Computed values

formula; symmetry; case; theory; remark; result
W₃TaS₈; P6̄m2, #187; -; GGA-PBEsol; -; electronic density of states near the Fermi level (within about 0.4 eV) 0.174 states/eV per atom
Ti5C2N3; C2/m; B substituting for N (site 1 of 2), 11.1% B; r²SCAN; -; electronic density of states near the Fermi level (within about 0.4 eV) 0.300 states/eV per atom
MoZrS₄; P6̄m2, #187; -; rev-vdW-DF2; doubtful: the average over energy may be far from the value at the Fermi level itself, and can even change the other way; electronic density of states near the Fermi level (within about 0.4 eV) 0.187 states/eV per atom
Mn2Co3Ni3; P-4m2; Zn substituting for Ni (next to 4 Co, 4 Mn and 4 Ni), 16.7% Zn; GGA-PBEsol; -; "electronic density of states near the Fermi level (within about 0.4 eV) 1.261 states/eV per atom; spin polarization around the Fermi energy 23.14 %; total spin magnetic moment of the cell 16.14 μB; maximum atom-resolved spin moment 2.778 μB"
SnSi2Ge3; P3m1; neutral Sn vacancy, 24-atom cell; GGA-PBE; -; electronic density of states near the Fermi level (within about 0.4 eV) 0.256 states/eV per atom
Hg₆Au₂S₃O; Pmm2, #25; -; PBE+D3(BJ); -; electronic density of states near the Fermi level (within about 0.4 eV) 0.369 states/eV per atom
Nb₂Ta₂HfC₅; Cm, #8; boron substituting for carbon (next to 3 Nb and 3 Ta), on 1 of 15 sublattice sites; r²SCAN; -; electronic density of states near the Fermi level (within about 0.4 eV) 0.284 states/eV per atom
Cu₂LaGe₂; I4/mmm, #139; gold substituting for copper, on 1 of 10 sublattice sites; GGA-PBE; -; electronic density of states near the Fermi level (within about 0.4 eV) 0.285 states/eV per atom
beta-brass (ZnCu); -; lithium substituting for zinc, doped with 6.25% lithium; GGA-PBEsol; -; electronic density of states near the Fermi level (within about 0.4 eV) 0.259 states/eV per atom
MoNbTe₄; P6̄m2, #187; neutral hydrogen in an interstitial position, periodic cell with 24 atoms; optB88-vdW; -; electronic density of states near the Fermi level (within about 0.4 eV) 0.343 states/eV per atom
D022 Al₃Zr; -; -; r2SCAN+rVV10; -; electronic density of states near the Fermi level (within about 0.4 eV) 0.329 states/eV per atom
Ti₂Zr₂C₃N; R3m, #160; niobium substituting for titanium (next to 6 C), doped with 12.5% niobium; revTPSS; -; electronic density of states near the Fermi level (within about 0.4 eV) 0.237 states/eV per atom
TiZrN₂; P4/mmm, #123; oxygen substituting for nitrogen (next to 4 Ti and 2 Zr), doped with 12.5% oxygen; GGA-PBE; -; electronic density of states near the Fermi level (within about 0.4 eV) 0.379 states/eV per atom
Fe5Co4Ni; P4/mmm; -; GGA-PBEsol; -; "electronic density of states near the Fermi level (within about 0.4 eV) 0.917 states/eV per atom; spin polarization around the Fermi energy -64.95 %; maximum atom-resolved spin moment 2.715 μB"
MoTaS₂Te₂; P6̄m2, #187; neutral tellurium on the tantalum site, periodic cell with 24 atoms; PBE+D3(BJ); doubtful; electronic density of states near the Fermi level (within about 0.4 eV) 0.384 states/eV per atom
PtSeTe; Cm, #8; bromine substituting for tellurium (site 1 of 3), on 1 of 9 sublattice sites; GGA-PBEsol; -; electronic density of states near the Fermi level (within about 0.4 eV) 0.380 states/eV per atom
Pt₃Se₄Te₂; P3m1, #156; -; GGA-PBE; -; electronic density of states near the Fermi level (within about 0.4 eV) 0.301 states/eV per atom
Cd₃Nb₂P₄; P4̄3m, #215; -; LAK; -; electronic density of states near the Fermi level (within about 0.4 eV) 0.557 states/eV per atom
TaSi₃C₂Ge₂; Pm, #6; -; LDA; -; electronic density of states near the Fermi level (within about 0.4 eV) 0.213 states/eV per atom
AgAl; P3m1; Zn substituting for Al (site 3 of 4), 25% Zn; PW91; -; electronic density of states near the Fermi level (within about 0.4 eV) 0.315 states/eV per atom
Ta₂ZrC₃; Pmmn, #59; nitrogen substituting for carbon (next to 2 Ta and 4 Zr), doped with 16.7% nitrogen; GGA-PBE; -; electronic density of states near the Fermi level (within about 0.4 eV) 0.297 states/eV per atom
PdNiSi; P31m; -; r²SCAN; -; electronic density of states near the Fermi level (within about 0.4 eV) 0.232 states/eV per atom
silver subfluoride (Ag₂F); -; hydrogen substituting for fluorine, doped with 25% hydrogen; GGA-PBE; doubtful; electronic density of states near the Fermi level (within about 0.4 eV) 0.163 states/eV per atom
Ga₇Pd₃; Im3̄m, #229; -; LDA; -; electronic density of states near the Fermi level (within about 0.4 eV) 0.251 states/eV per atom
pyrite-type Bi₂Pt; Pa3̄, #205; -; rev-vdW-DF2; -; electronic density of states near the Fermi level (within about 0.4 eV) 0.327 states/eV per atom
Al₂Ti₄CN; P3̄m1, #164; iron substituting for aluminum, on 1 of 8 sublattice sites; LDA; doubtful; electronic density of states near the Fermi level (within about 0.4 eV) 0.570 states/eV per atom
Ti₂TaSe₆; -; phosphorus substituting for selenium (next to 3 Ti) in a sheet, doped with 8.33% phosphorus; r²SCAN; -; electronic density of states near the Fermi level (within about 0.4 eV) 0.357 states/eV per atom
YCI; -; two-dimensional crystal; revPBE; -; electronic density of states near the Fermi level (within about 0.4 eV) 0.241 states/eV per atom
A15 SnV₃; -; lead substituting for tin, doped with 12.5% lead; r2SCAN+rVV10; doubtful; electronic density of states near the Fermi level (within about 0.4 eV) 1.072 states/eV per atom
C15b SnCu₄Mg; -; neutral magnesium on the tin site, periodic cell with 24 atoms; r²SCAN; -; electronic density of states near the Fermi level (within about 0.4 eV) 0.314 states/eV per atom
Ag₃Sb; Pmmn, #59; -; revPBE+D3(BJ); -; electronic density of states near the Fermi level (within about 0.4 eV) 0.252 states/eV per atom
GaTa4Se8; F-43m; -; r²SCAN; doubtful; electronic density of states near the Fermi level (within about 0.4 eV) 0.383 states/eV per atom